Computed values

* amorphous Si₃N₄ with 4.3×10¹⁴ cm⁻² NH₂ and 4.3×10¹⁴ cm⁻² NH, reaction C2H5S2* → C2H4S + S* + H* at a full inhibitor layer of 1,2-ethanedithiol (bound by ethanedithiol + NH2* → C2H5S2* + NH3; 3.4 per nm²), 1.16 nm² supercell: transition-state theory on HSE06-D3(BJ)//r²SCAN+rVV10 (remark: r2SCAN+rVV10 missed its lab check on layers' densities and losses; its edge-sharing tetrahedra may be unusually reactive; one patch of a glass that a learned potential made; other bonds change too; the reference surface relaxed to a lower form; the slab has a lower form) log10(r_net / s⁻¹) per site at 150 °C, competing reactions neglected -13.7, log10(r_net / s⁻¹) per site at 250 °C, competing reactions neglected -8.7, log10(r_net / s⁻¹) per site at 350 °C, competing reactions neglected -5.3, log10(r_net / s⁻¹) per site at 450 °C, competing reactions neglected -2.9
* gaseous GaMe(OMe)2⁻, doublet, anion of: dimethoxo(methyl)gallium: ωB97X-D3(BJ) charge on the Ga atom from Hirshfeld population analysis (HPA) 0.20 e, net Hirshfeld charge on the Me ligand -0.30 e, net charge of each methoxo ligand from Hirshfeld analysis -0.46 e, Hirshfeld spin density on Ga 0.69, integrated Hirshfeld spin density on the methyl group 0.12, spin population on each methoxido ligand from Hirshfeld analysis 0.1